Relaxed structures from a DFT study of interstitial Ge at the 90° Shockley partial in Si (Fd-3m)

They can include metastable forms and reference structures, such as a clean host or a free molecule. Learned potentials proposed many of the starting structures, and made any amorphous part.

The defect in the dipole's cell (GeSi576), relaxed in r2SCAN:
577
Lattice="18.8433 -18.9121 -0.0004 21.0148 18.9121 -0.0003 0 0 15.3992" pbc="T T T"
Si 16.452 -12.995 0.04
Si 23.087 -12.985 0.043
Si 18.668 -12.205 0.037
Si 25.259 -12.146 0.039
Si 11.927 -9.864 0.034
Si 7.473 -6.653 0.047
Si 9.705 -5.79 0.045
Si 35.849 0.419 0.033
Si 30.65 3.443 0
Si 30.693 5.835 0.012
Si 32.941 6.642 0.046
Si 26.249 9.06 0.001
Si 28.487 9.862 0.029
Si 15.174 12.161 0.033
Si 21.76 12.204 0.027
Si 17.359 12.966 0.011
Si 23.973 12.997 0.041
Si 17.274 15.305 0.039
Si 21.015 -16.151 0.09
Si 16.549 -15.352 0.073
Si 9.697 -3.373 0.066
Si 31.857 -2.934 0.078
Si 5.075 -2.748 0.1
Si 38.045 -0.412 0.114
Si 35.355 2.734 0.072
Si 8.645 2.899 0.128
Si 4.346 3.573 0.096
Si 23.881 15.357 0.078
Si 19.443 16.138 0.071
Si 4.752 -0.391 0.25
Si 2.5 0.405 0.173
Si 32.31 -0.69 0.448
Si 9.092 0.62 0.528
Si 11.359 0.63 1.424
Si 34.413 -0.623 1.492
Si 28.891 -0.451 1.732
Si 15.739 -0.399 1.694
Si 24.663 0.401 1.727
Si 19.891 -3.551 1.834
Si 13.147 -3.478 1.823
Si 26.46 -3.55 1.843
Si 15.446 -2.745 1.822
Si 22.127 -2.741 1.83
Si 22.401 -0.39 1.768
Si 17.999 0.392 1.76
Si 18.277 2.742 1.82
Si 24.952 2.749 1.836
Si 11.773 2.912 1.785
Si 20.511 3.548 1.836
Si 27.246 3.489 1.845
Si 13.986 3.599 1.805
Si 14.049 5.938 1.846
Si 15.269 -9.879 1.924
Si 21.949 -9.84 1.92
Si 28.515 -9.796 1.871
Si 17.506 -9.08 1.916
Si 24.146 -9.026 1.913
Si 30.727 -6.783 1.867
Si 17.547 -6.711 1.877
Si 24.172 -6.679 1.878
Si 13.082 -5.86 1.878
Si 19.781 -5.912 1.872
Si 26.379 -5.895 1.863
Si 28.674 -2.805 1.86
Si 20.623 5.907 1.871
Si 27.323 5.868 1.889
Si 16.256 6.703 1.868
Si 22.856 6.7 1.882
Si 9.682 6.8 1.863
Si 16.28 9.047 1.908
Si 22.895 9.062 1.917
Si 11.896 9.813 1.867
Si 25.125 9.849 1.929
Si 18.476 9.855 1.916
Si 17.703 -16.151 1.991
Si 19.899 -15.351 2.007
Si 19.787 -12.995 1.966
Si 15.275 -12.266 1.957
Si 21.984 -12.196 1.962
Si 10.809 -9.033 1.955
Si 10.826 -6.627 1.957
Si 32.914 -6.012 1.976
Si 6.319 -5.885 1.978
Si 32.867 -3.691 2.034
Si 6.249 -3.513 2.014
Si 35.017 -2.836 1.959
Si 8.47 -2.649 2.026
Si 31.697 2.639 1.972
Si 5.439 2.768 2.033
Si 34.056 3.341 1.983
Si 7.566 3.662 2.04
Si 34.056 5.786 1.977
Si 7.505 5.994 1.969
Si 29.581 6.635 1.952
Si 29.601 9.037 1.954
Si 18.443 12.211 1.954
Si 25.107 12.219 1.962
Si 20.647 12.99 1.958
Si 20.555 15.342 1.992
Si 22.746 16.149 2.011
Si 1.435 -0.402 2.092
Si 39.047 0.406 2.057
Si 31.073 0.327 2.163
Si 5.812 0.422 2.202
Si 8.091 -0.311 2.388
Ge 33.765 0.709 3.347
Si 12.374 -0.306 3.418
Si 14.666 0.404 3.594
Si 27.809 0.357 3.632
Si 12.026 -2.649 3.739
Si 19.073 -0.405 3.692
Si 25.593 -0.397 3.706
Si 21.325 0.405 3.702
Si 14.992 2.749 3.722
Si 17.213 3.537 3.749
Si 10.772 3.762 3.735
Si 18.628 -9.855 3.845
Si 25.222 -9.823 3.842
Si 14.159 -9.064 3.844
Si 20.843 -9.058 3.839
Si 27.418 -9.047 3.798
Si 14.193 -6.68 3.805
Si 20.873 -6.7 3.802
Si 27.419 -6.727 3.787
Si 29.638 -6.05 3.786
Si 16.446 -5.911 3.796
Si 23.085 -5.896 3.797
Si 29.647 -3.744 3.775
Si 16.547 -3.546 3.752
Si 23.179 -3.542 3.764
Si 18.807 -2.757 3.755
Si 25.394 -2.751 3.756
Si 28.31 2.682 3.805
Si 21.594 2.757 3.758
Si 23.852 3.548 3.767
Si 17.319 5.893 3.788
Si 23.96 5.911 3.803
Si 10.777 6.068 3.775
Si 12.995 6.748 3.774
Si 19.533 6.698 3.799
Si 26.213 6.682 3.819
Si 12.999 9.07 3.795
Si 19.568 9.057 3.835
Si 15.201 9.833 3.841
Si 21.784 9.848 3.846
Si 21.007 -16.156 3.944
Si 16.564 -15.367 3.904
Si 16.442 -13.006 3.882
Si 23.081 -12.993 3.893
Si 18.661 -12.215 3.884
Si 25.253 -12.157 3.887
Si 11.923 -9.871 3.874
Si 7.475 -6.655 3.897
Si 9.706 -5.791 3.893
Si 9.699 -3.375 3.914
Si 30.644 3.41 3.931
Si 4.339 3.567 3.947
Si 30.683 5.812 3.904
Si 32.932 6.633 3.894
Si 26.249 9.06 3.851
Si 28.489 9.859 3.88
Si 15.174 12.165 3.892
Si 21.758 12.207 3.882
Si 17.338 13.025 3.879
Si 23.972 12.997 3.892
Si 17.25 15.391 3.929
Si 23.879 15.356 3.932
Si 19.449 16.129 3.929
Si 31.77 -2.862 3.96
Si 5.074 -2.748 3.951
Si 38.003 -0.438 3.977
Si 2.49 0.4 4.031
Si 35.343 2.749 4.006
Si 8.648 2.9 3.977
Si 4.747 -0.392 4.102
Si 31.172 -0.607 4.368
Si 35.864 0.462 4.424
Si 9.098 0.622 4.375
Si 11.363 0.63 5.272
Si 28.956 -0.65 5.38
Si 15.74 -0.399 5.544
Si 18 0.39 5.613
Si 24.577 0.419 5.637
Si 11.774 2.913 5.634
Si 28.52 -9.791 5.72
Si 30.737 -6.777 5.72
Si 17.552 -6.7 5.727
Si 24.147 -6.707 5.727
Si 13.083 -5.861 5.726
Si 19.784 -5.908 5.723
Si 26.35 -5.944 5.709
Si 26.395 -3.613 5.684
Si 13.148 -3.479 5.672
Si 19.887 -3.549 5.689
Si 28.601 -2.933 5.674
Si 15.447 -2.746 5.671
Si 22.119 -2.742 5.688
Si 22.347 -0.388 5.652
Si 18.277 2.739 5.67
Si 24.929 2.76 5.704
Si 20.51 3.547 5.687
Si 27.22 3.514 5.726
Si 13.987 3.599 5.654
Si 14.049 5.938 5.695
Si 20.624 5.906 5.72
Si 16.256 6.701 5.718
Si 22.856 6.699 5.733
Si 9.685 6.805 5.712
Si 11.904 9.818 5.721
Si 17.682 -16.162 5.85
Si 13.079 -13.014 5.835
Si 19.777 -13.005 5.815
Si 15.311 -12.22 5.808
Si 21.975 -12.207 5.811
Si 21.936 -9.854 5.769
Si 15.289 -9.849 5.773
Si 17.519 -9.063 5.766
Si 10.81 -9.035 5.802
Si 24.131 -9.048 5.762
Si 10.827 -6.628 5.804
Si 32.914 -5.959 5.809
Si 6.321 -5.886 5.826
Si 31.93 2.671 5.849
Si 27.313 5.885 5.753
Si 7.508 5.996 5.818
Si 29.574 6.642 5.819
Si 16.281 9.044 5.758
Si 29.6 9.041 5.81
Si 22.896 9.061 5.766
Si 25.126 9.849 5.78
Si 18.473 9.858 5.76
Si 18.439 12.216 5.795
Si 25.109 12.218 5.811
Si 20.643 12.996 5.812
Si 19.882 -15.36 5.858
Si 32.854 -3.619 5.877
Si 6.253 -3.514 5.862
Si 34.989 -2.732 5.87
Si 8.473 -2.65 5.873
Si 39.022 0.393 5.92
Si 5.442 2.77 5.881
Si 34.151 3.532 5.888
Si 7.569 3.665 5.888
Si 20.55 15.349 5.859
Si 22.744 16.15 5.864
Si 1.423 -0.403 5.95
Si 5.822 0.424 6.045
Si 34.595 -0.398 6.156
Si 8.098 -0.311 6.233
Si 32.286 0.339 6.18
Si 12.375 -0.306 7.268
Si 28.002 0.311 7.354
Si 14.667 0.405 7.445
Si 25.714 -0.4 7.495
Si 27.419 -9.048 7.65
Si 27.42 -6.73 7.637
Si 29.64 -6.051 7.638
Si 16.448 -5.908 7.648
Si 23.09 -5.892 7.649
Si 29.642 -3.747 7.613
Si 16.545 -3.545 7.605
Si 23.187 -3.536 7.616
Si 18.804 -2.756 7.611
Si 25.407 -2.746 7.601
Si 12.027 -2.649 7.589
Si 19.055 -0.404 7.558
Si 21.298 0.409 7.579
Si 14.99 2.75 7.572
Si 28.374 2.658 7.614
Si 21.586 2.759 7.616
Si 17.212 3.534 7.598
Si 23.842 3.556 7.631
Si 10.772 3.762 7.585
Si 17.319 5.889 7.636
Si 10.777 6.067 7.626
Si 12.995 6.744 7.625
Si 19.532 6.698 7.646
Si 12.999 9.065 7.647
Si 16.451 -12.998 7.738
Si 23.082 -12.992 7.741
Si 18.666 -12.208 7.734
Si 25.254 -12.157 7.737
Si 11.923 -9.849 7.731
Si 18.633 -9.848 7.696
Si 25.222 -9.824 7.692
Si 14.165 -9.055 7.695
Si 20.847 -9.054 7.69
Si 7.475 -6.652 7.748
Si 14.194 -6.674 7.657
Si 20.877 -6.696 7.654
Si 9.707 -5.791 7.742
Si 30.706 5.795 7.745
Si 23.956 5.917 7.66
Si 26.207 6.691 7.678
Si 19.569 9.057 7.678
Si 26.248 9.067 7.706
Si 15.195 9.841 7.681
Si 21.785 9.846 7.694
Si 28.488 9.864 7.733
Si 15.166 12.177 7.725
Si 21.761 12.204 7.728
Si 17.342 13.005 7.728
Si 23.974 12.997 7.739
Si 21.011 -16.153 7.788
Si 16.548 -15.359 7.77
Si 9.7 -3.374 7.763
Si 31.767 -2.868 7.82
Si 5.079 -2.747 7.797
Si 35.348 2.749 7.808
Si 8.647 2.9 7.827
Si 30.712 3.376 7.76
Si 4.343 3.568 7.794
Si 32.937 6.668 7.752
Si 17.247 15.358 7.776
Si 23.885 15.356 7.778
Si 19.426 16.157 7.783
Si 4.762 -0.39 7.944
Si 37.939 -0.399 7.854
Si 2.514 0.406 7.866
Si 35.671 0.398 8.014
Si 31.301 -0.589 8.211
Si 9.098 0.622 8.224
Si 11.363 0.63 9.122
Si 29.057 -0.611 9.19
Si 15.733 -0.398 9.4
Si 24.666 0.404 9.446
Si 26.429 -3.585 9.529
Si 13.147 -3.477 9.524
Si 19.894 -3.544 9.54
Si 28.644 -2.896 9.516
Si 15.446 -2.745 9.524
Si 22.128 -2.737 9.538
Si 22.403 -0.388 9.485
Si 17.991 0.392 9.475
Si 18.27 2.741 9.524
Si 24.959 2.751 9.539
Si 11.773 2.913 9.484
Si 20.502 3.55 9.54
Si 27.261 3.487 9.546
Si 13.986 3.6 9.506
Si 14.047 5.94 9.547
Si 15.292 -9.842 9.625
Si 21.945 -9.844 9.619
Si 28.518 -9.794 9.572
Si 17.523 -9.058 9.617
Si 24.141 -9.036 9.613
Si 30.737 -6.784 9.572
Si 17.556 -6.695 9.578
Si 24.162 -6.693 9.577
Si 13.083 -5.858 9.578
Si 19.788 -5.903 9.575
Si 26.368 -5.923 9.559
Si 20.62 5.908 9.569
Si 27.328 5.868 9.59
Si 16.255 6.7 9.562
Si 22.851 6.703 9.585
Si 9.684 6.802 9.563
Si 16.281 9.042 9.596
Si 22.894 9.064 9.617
Si 11.902 9.813 9.572
Si 18.478 9.848 9.607
Si 25.123 9.855 9.631
Si 18.449 12.201 9.64
Si 17.702 -16.145 9.698
Si 19.897 -15.349 9.705
Si 13.085 -13.013 9.677
Si 19.788 -12.994 9.664
Si 15.316 -12.213 9.658
Si 21.984 -12.198 9.66
Si 10.81 -9.023 9.657
Si 10.826 -6.621 9.658
Si 32.917 -5.978 9.658
Si 6.319 -5.88 9.675
Si 32.86 -3.645 9.722
Si 6.253 -3.51 9.711
Si 34.995 -2.763 9.716
Si 8.474 -2.649 9.723
Si 39.071 0.411 9.737
Si 31.954 2.659 9.72
Si 5.441 2.769 9.731
Si 34.174 3.53 9.71
Si 7.567 3.664 9.739
Si 7.506 5.995 9.669
Si 29.588 6.632 9.658
Si 29.605 9.037 9.656
Si 25.109 12.223 9.661
Si 20.648 12.996 9.655
Si 20.554 15.35 9.691
Si 22.748 16.149 9.705
Si 1.45 -0.401 9.773
Si 34.611 -0.424 9.909
Si 5.824 0.424 9.895
Si 8.099 -0.31 10.083
Si 32.331 0.318 10.074
Si 12.369 -0.306 11.12
Si 28.066 0.32 11.198
Si 25.766 -0.393 11.34
Si 14.658 0.405 11.297
Si 25.427 -2.735 11.447
Si 12.024 -2.649 11.44
Si 19.08 -0.403 11.402
Si 21.338 0.406 11.416
Si 14.988 2.749 11.423
Si 10.771 3.762 11.436
Si 18.64 -9.84 11.546
Si 25.226 -9.82 11.543
Si 14.167 -9.05 11.546
Si 20.854 -9.047 11.54
Si 27.422 -9.042 11.5
Si 14.197 -6.67 11.508
Si 20.886 -6.689 11.504
Si 27.428 -6.722 11.487
Si 29.647 -6.041 11.488
Si 16.451 -5.905 11.498
Si 23.1 -5.883 11.498
Si 29.658 -3.736 11.462
Si 16.549 -3.542 11.456
Si 23.203 -3.527 11.463
Si 18.81 -2.753 11.461
Si 28.393 2.668 11.462
Si 21.594 2.759 11.458
Si 17.209 3.539 11.45
Si 23.851 3.548 11.463
Si 17.316 5.895 11.487
Si 23.96 5.911 11.502
Si 10.776 6.067 11.477
Si 12.993 6.75 11.479
Si 19.531 6.694 11.497
Si 26.212 6.684 11.513
Si 19.571 9.05 11.527
Si 12.996 9.072 11.503
Si 26.249 9.063 11.548
Si 15.202 9.823 11.526
Si 21.784 9.848 11.544
Si 21.011 -16.151 11.64
Si 16.566 -15.343 11.619
Si 16.462 -12.985 11.587
Si 23.083 -12.989 11.593
Si 18.676 -12.199 11.584
Si 25.255 -12.154 11.588
Si 11.927 -9.847 11.58
Si 7.473 -6.648 11.594
Si 9.706 -5.789 11.595
Si 9.698 -3.373 11.615
Si 5.077 -2.746 11.647
Si 35.373 2.765 11.628
Si 30.73 3.388 11.61
Si 4.343 3.57 11.645
Si 30.713 5.804 11.593
Si 32.946 6.669 11.597
Si 28.486 9.869 11.574
Si 15.183 12.151 11.563
Si 21.761 12.206 11.576
Si 17.356 12.985 11.571
Si 23.974 12.999 11.59
Si 17.271 15.334 11.61
Si 23.883 15.357 11.626
Si 19.444 16.151 11.617
Si 31.796 -2.891 11.672
Si 38.031 -0.397 11.66
Si 2.512 0.406 11.71
Si 35.812 0.428 11.666
Si 8.646 2.9 11.677
Si 4.761 -0.39 11.792
Si 31.37 -0.613 12.088
Si 9.093 0.622 12.078
Si 11.358 0.63 12.974
Si 29.12 -0.595 13.053
Si 15.737 -0.398 13.245
Si 22.428 -0.386 13.334
Si 17.997 0.393 13.313
Si 24.701 0.403 13.296
Si 11.772 2.911 13.335
Si 28.52 -9.787 13.424
Si 30.737 -6.755 13.433
Si 17.56 -6.692 13.428
Si 24.17 -6.686 13.428
Si 13.083 -5.859 13.428
Si 19.793 -5.9 13.424
Si 26.376 -5.912 13.41
Si 26.442 -3.573 13.378
Si 13.146 -3.477 13.374
Si 19.903 -3.541 13.389
Si 28.656 -2.871 13.36
Si 15.445 -2.745 13.373
Si 22.141 -2.734 13.386
Si 18.276 2.743 13.371
Si 24.953 2.754 13.38
Si 20.51 3.55 13.386
Si 27.24 3.498 13.375
Si 13.985 3.598 13.356
Si 14.047 5.936 13.396
Si 20.622 5.909 13.42
Si 27.322 5.876 13.432
Si 16.254 6.702 13.417
Si 22.855 6.699 13.431
Si 9.685 6.808 13.414
Si 11.899 9.834 13.429
Si 13.098 -13.009 13.521
Si 19.787 -12.993 13.516
Si 15.323 -12.206 13.507
Si 21.984 -12.196 13.512
Si 15.296 -9.838 13.475
Si 21.948 -9.841 13.471
Si 17.527 -9.055 13.467
Si 10.811 -9.031 13.508
Si 24.144 -9.03 13.463
Si 10.826 -6.625 13.509
Si 32.941 -6.011 13.494
Si 6.319 -5.884 13.526
Si 32.912 -3.693 13.547
Si 35.032 -2.766 13.53
Si 34.804 -0.394 13.549
Si 34.192 3.536 13.546
Si 7.508 5.999 13.52
Si 29.576 6.657 13.488
Si 16.28 9.044 13.453
Si 22.895 9.061 13.465
Si 29.599 9.051 13.497
Si 18.481 9.837 13.456
Si 25.125 9.849 13.478
Si 18.456 12.184 13.485
Si 25.108 12.219 13.511
Si 20.649 12.993 13.504
Si 20.555 15.348 13.539
Si 17.698 -16.146 13.553
Si 19.895 -15.349 13.559
Si 6.25 -3.513 13.562
Si 8.47 -2.649 13.575
Si 1.457 -0.399 13.626
Si 39.081 0.411 13.59
Si 31.974 2.68 13.564
Si 5.442 2.771 13.581
Si 7.568 3.666 13.589
Si 22.748 16.149 13.556
Si 5.815 0.424 13.748
Si 32.578 0.371 13.782
Si 8.092 -0.311 13.936
Si 12.371 -0.305 14.969
Si 28.125 0.337 15.072
Si 14.663 0.405 15.144
Si 19.074 -0.403 15.242
Si 25.803 -0.395 15.198
Si 27.444 -6.695 15.341
Si 29.655 -5.969 15.349
Si 16.448 -5.909 15.347
Si 23.101 -5.882 15.348
Si 29.666 -3.638 15.331
Si 16.547 -3.545 15.303
Si 23.212 -3.525 15.315
Si 18.807 -2.755 15.305
Si 25.44 -2.733 15.303
Si 12.024 -2.648 15.29
Si 21.327 0.406 15.25
Si 14.991 2.749 15.272
Si 28.355 2.691 15.289
Si 21.596 2.758 15.307
Si 17.212 3.538 15.298
Si 23.855 3.548 15.313
Si 10.77 3.76 15.285
Si 17.318 5.895 15.338
Si 10.776 6.065 15.326
Si 12.994 6.744 15.325
Si 12.998 9.064 15.346
Si 18.636 -9.846 15.397
Si 25.233 -9.809 15.392
Si 14.163 -9.058 15.396
Si 20.851 -9.049 15.391
Si 27.43 -9.023 15.351
Si 14.194 -6.676 15.358
Si 20.885 -6.69 15.353
Si 23.96 5.911 15.352
Si 19.533 6.698 15.35
Si 26.213 6.68 15.365
Si 19.569 9.056 15.386
Si 15.199 9.83 15.386
Si 21.785 9.846 15.394
